Computed values

ScN (Fm3̄m), coherent twin boundary through the cations on (111), periodic images 28 Å apart
functional: r2SCAN
remark: not checked against measurements
theoretical BGN: 0.060 eV
valence band edge shift with respect to the perfect crystal: 0.034 eV
E_CBM − E_CBM(perfect crystal): -0.027 eV

gaseous Mo(CO)3(PF3), name: tricarbonyl(trifluorophosphine)molybdenum
functional: ωB97X-D3(BJ)
minimum Mo–C distance between central atom and ligand: 1.920 Å
longest center-to-ligand Mo–C distance: 2.051 Å
Mo–P interatomic distance: 2.331 Å
angle between two Mo–C bonds: 87 deg
smallest ∠(C–Mo–P): 86 deg
maximum C-Mo-P angle: 171 deg

CF₂ on fluorinated β-Ga₂O₃(010) (2.9 terminal F and 8.7 bridging F per nm²), intact molecule, surface coverage 0.73 nm^-2
functional: r2SCAN+rVV10
remark: the surface is metastable, as it has a lower form; a bond of the surface opens
q_ads (Bader, net): 0.15 e
shift in the local vacuum level above the surface upon adsorption: -0.19 eV

gaseous Al(Me-amd), name: (N,N'-dimethylacetamidinato)aluminium
functional: CCSD(T)//ωB97X-D3(BJ)
remark: not checked against measurements; the ion is at best metastable; a dipole-bound anion wouldn't show in this basis
EA (adiabatic): -0.31 eV

otherwise H-covered Si(001)-2×1 with unrebonded SB steps, reaction Si3H8(g) → Si2H5* + SiH3* (dissociative adsorption) at two neighbouring atoms of a step's edge (bare Si and bare Si), 4.73 nm² cell
functional: r2SCAN+rVV10
Si-Si distance at the transition state (a bond that the reaction forms, shorter of two): 2.51 Å
Si-Si distance at the transition state (a bond that the reaction forms, longer of two): 3.19 Å
TS bond length of the Si–Si bond that is cleaved: 2.49 Å
lower bound on the TS imaginary frequency: 359 cm⁻¹

reaction RhO(MeCp)* → Rh(MeCp)* + O* on Rh(211)
functional: r2SCAN+rVV10//rev-vdW-DF2
remark: this method puts whole depositions too far uphill; the slab's lower magnetic state isn't used
ΔEr (each adsorbed species calculated separately): -0.45 eV

F on O's site in amorphous In-Ga-Zn oxide (In:Ga:Zn = 2:3:1), at an O site originally bonded to Ga at 1.86 Å, Ga at 2.06 Å, In at 2.20 Å, In at 2.23 Å
functional: HSE06 (relaxed in HSE06)
remark: a learned potential made the glass; not checked against measurements; one site in one model; includes a lasting rearrangement of the glass
(−/+) level's depth below the conduction band minimum: -0.37 eV

N in bcc Mo (at the Σ13 (431)[1̄11] STGB), interstitial dopant, areal concentration 3.95×10¹⁸ m⁻²
functional: r2SCAN + Landauer transport
remark: this method missed its lab check on pure metals' clean boundaries; may not be converged
segregation-induced change in GB specific resistance: 0.138 fΩ m²
AR: 0.949 fΩ m²
R̄: 52.8 %
ballistic Landauer conductance per unit area: 0.5570 ×10¹⁵ S/m²